Simulation summary

SiWN2 [P3m1] by PET-OMat-S (machine-learned potential) → incompressibility 278 GPa